Simulation summary

Ce₂Ru₃Pt₃B₄ (P6/mmm)
functional: PBEsol
unit cell dimension a: 5.657 Å
unit-cell edge length c: 5.821 Å
density ρ: 12.47 g/cc
average nearest-neighbor distance: 2.264 Å
minimum distance from Ce to its nearest neighbors: 2.708 Å
distance from Ce to its farthest first-shell neighbor: 2.708 Å

PtCu₅ (C2/m)
functional: SevenNet-0 (machine-learned potential)
formation energy from the elements: -0.06 eV/atom

MoTi₂Cr₂N₅ (R3m)
functional: PBE
mean density of states in a window of roughly ±0.2 eV centred on EF: 0.353 states/eV per atom
spin polarisation in the vicinity of the Fermi level: -26.79 %
maximum local spin moment: 2.408 μB

BeZnO2 (P3m1), -1.5% biaxial strain in the (0001) plane
functional: PBE0@PBE
computed bandgap: 4.61 eV